Computed values

compound; symmetry; method; formation energy [eV per atom]
LiBa₄TaNb₂O₁₂; #139; HSE06; -3.0